DFT results

| Formula | Symmetry | Case | Functional | Electron affinity [eV] |
|---|---|---|---|---|
| MoWS4 | - | sheet | PBE | 4.15 |
| Cd$_2$AsCl(11-20) surface | P3m1, #156 | 8.9 Å film | HSE06 | 4.09 |